Computed values

the aqueous cleavage of the Si-O bond of Si(OH)-O at a bridgehead of the cage Si(OSiH2O)3SiH (a cluster model of SiO2) by HF with H3O⁺, 3 further explicit waters, etchant at 1 mol/L, its parts already together, an alternative to the lowest path found, associative path by LC-ωPBE-D3(BJ)/SMD//B3LYP-D4 (remark: this method missed its lab check) => Gibbs energy barrier at 25 °C (largest rise from the reactants or any minimum reached first) 80.8 kJ/mol
Ca2MgPt2 [Immm, No. 71], relaxed using the r2SCAN functional, a the shortest axis and c the longest by LAK => mean Fermi velocity 7.70 ×10⁵ m/s
e + SiH2F → F + SiH2+ + 2e (dissociative ionization, gas phase) by ωB97M-V//ωB97X-D3(BJ) (remark: not checked against measurements) => thermochemical threshold energy at 0 K 14.30 eV
wurtzite ZnO, Zn monovacancy, M_tot = 1 μ_B at q = -1, M_tot = 0 μ_B at q = -2 by DD-r2SCAN (remark: such values missed their lab check) => vertical emission energy if radiative (electron capture at charge -1) 0.76 eV, vertical photoionization energy (electron release from charge -2) 2.49 eV, vertical emission energy if radiative (hole capture at charge -2) 0.86 eV, vertical photoionization energy (hole release from charge -1) 2.59 eV
diamond cubic Si [Fd-3m, No. 227], complex formed by a substitutional Al atom and Ni at an interstitial site, lowest-energy structure taken separately for each charge by DFT-r2SCAN => transition level above valence band (0/-1) 0.40 eV, pressure coefficient of the transition level's height above the valence band (0/-1) -11 meV/GPa, pressure coefficient of the transition level's depth below the conduction band (0/-1) -7 meV/GPa
gas-phase dissociative ionization e⁻ + WOCl4(NCMe) → WOCl4⁺ + MeCN + 2 e⁻, NCMe: acetonitrile by r2SCAN-D4//ωB97X-D3(BJ) (remark: not checked against measurements) => thermochemical threshold energy at 0 K 10.89 eV
bixbyite In2O3 [Ia-3, No. 206], O-site Cl, defect charge +1, carrier-phonon scattering not included by r2SCAN + T-matrix and Boltzmann transport (remark: this method missed its lab check on dopants that give free carriers; the defect's scattering is probably a little low) => threshold defect concentration (lowering the lattice thermal conductivity at 300 K by 10%) 9.3e+19 cm⁻³
LiRh2Ge [Fm-3m, No. 225], cell and coordinates from the r²SCAN meta-GGA by LAK + Boltzmann transport with a constant mean free path (remark: not checked against measurements) => transverse orbital magnetoresistance Δρ/ρ (averaged over three axes, with field times mean free path at 100 T nm) 0.29 %, transverse orbital magnetoresistance Δρ/ρ (averaged over three axes, with field times mean free path at 1000 T nm) 14 %, longitudinal orbital magnetoresistance Δρ/ρ (averaged over three axes, with field times mean free path at 100 T nm) 0.082 %, longitudinal orbital magnetoresistance Δρ/ρ (averaged over three axes, with field times mean free path at 1000 T nm) 2.3 %
a-In–Ga–Zn–O with cation ratio In:Ga:Zn = 3:1:2, O atom (neighbours Ga at 1.89 Å (which has 4 O), Ga at 1.90 Å (3 O), Zn at 2.05 Å (4 O), Zn at 2.37 Å (4 O); 2.36 Å from the defect) at an O vacancy (charge 0; the missing O was bonded to 1 In, 1 Ga and 2 Zn; nearest metals Ga at 1.7 Å, In at 1.9 Å, Zn at 2.4 Å, Zn at 2.9 Å and Zn at 2.9 Å) by LAK ΔSCF on r2SCAN geometries (remark: not checked against measurements; a learned potential made the glass; includes a lasting rearrangement of the glass) => core-level O 1s binding-energy shift (relative to its element's mean in the defect-free film) 0.58 eV
amorphous phase of InGaZnO4 (3 K/ps quench), O atom (neighbours Ga at 1.85 Å (which has 4 O), Ga at 1.90 Å (4 O), In at 2.08 Å (5 O); 2.53 Å from the defect) at an O vacancy holding one H (charge +1; as H on metal; the missing O was bonded to 1 In and 2 Ga; nearest metals Ga at 1.5 Å, Ga at 2.0 Å, In at 2.5 Å, In at 3.2 Å and Ga at 3.6 Å) by HSE06 ΔSCF on r2SCAN geometries (remark: not checked against measurements; a learned potential made the glass; includes a lasting rearrangement of the glass; without the cell's charged background, about 0.2 eV higher per unit of positive charge) => core-level O 1s binding-energy shift (relative to its element's mean in the defect-free film) 0.93 eV
CuBe [Pm-3m], (110) top surface, current along [001], single crystal with fully diffuse surfaces by r2SCAN + a Boltzmann size-effect model (remark: not checked against measurements; its bulk resistivity comes from a calculation that missed its lab check) => thin-film resistivity at 295 K (5 nm thick) 7.55 μΩ cm, thin-film resistivity at 295 K (10 nm thick) 5.96 μΩ cm, thin-film resistivity at 295 K (20 nm thick) 4.99 μΩ cm
the gas-phase reaction TiI4 + H2S → TiI3(SH) + HI by ωB97M-V//PBE0-D3(BJ) (remark: not checked against measurements; the barrier from the reactants' complex may be much higher) => activation enthalpy at 298 K (one step, from separated reactants) 89.9 kJ/mol, Gibbs energy of activation at 298 K and 1 bar (one step, from separated reactants) 129 kJ/mol, Gibbs energy of activation at 500 K and 1 bar (one step, from separated reactants) 155 kJ/mol, Gibbs energy of activation at 700 K and 1 bar (one step, from separated reactants) 181 kJ/mol
wurtzite GaN, Ga-site Co, charge -1, spin 3/2, about C3v symmetry, nucleus: Ga with 4 N at 1.94 to 1.95 Å, 5.17 Å from the atom with the most spin by r2SCAN on HSE06 geometries => quadrupole coupling eQVzz/h of ⁶⁹Ga -1.67 MHz, net spin on the atom (in its Voronoi cell) 0.001 electrons
am-SiO2 with a surface OH concentration of 4.1 per nm², C atom (in C3H8HfN; bonded to 3 H and C) of the adsorbed product of the step O-H* + (O)2Hf(NEtMe)2* → (O)3Hf(NEtMe)* + HNEtMe (earlier: Hf(NEtMe)4 binds at O-H and loses NEtMe as HNEtMe, then the grafted group loses NEtMe as HNEtMe to another O-H), surface coverage 0.69 nm⁻² by PBEsol ΔSCF on r2SCAN+rVV10 geometries (remark: its lab check passed, but had no case like this; one small patch, and a learned potential made the glass; the surface is metastable, as it has a lower form; the product may have lower forms) => core-level C 1s binding energy (from the vacuum level of the adsorbate-free surface, calibrated to one measured line) 290.44 eV
a-In–Ga–Zn–O with cation ratio In:Ga:Zn = 1:3:6, Ga atom (neighbours O at 1.88, 1.90 and 1.90 Å; H at 2.13 Å; nearest metal Zn at 2.72 Å; 1.7 Å from the defect) with the most spin in its sphere at an O vacancy holding one H (charge 0; as H on metal; the missing O was bonded to 1 Ga and 2 Zn; nearest metals Ga at 1.7 Å, Zn at 1.8 Å, Zn at 2.2 Å, Zn at 2.6 Å and Ga at 3.2 Å) by LAK on r2SCAN geometries (remark: a learned potential made the glass; this form is never the stable one in HSE06) => net s spin on the atom (in its PAW sphere) 0.122 electrons, net p spin on the atom (in its PAW sphere) 0.107 electrons, net d spin on the atom (in its PAW sphere) 0.002 electrons
C2H4 adsorbed on Si-terminated PtSi(011) (axes b < a < c) by r2SCAN+rVV10//rev-vdW-DF2 (remark: the same calculation in rev-vdW-DF2 missed its lab check on binding energies) => harmonic free energy of adsorption at 10 Pa (200 °C) -0.85 eV, harmonic free energy of adsorption at 10 Pa (300 °C) -0.59 eV, harmonic free energy of adsorption at 10 Pa (400 °C) -0.34 eV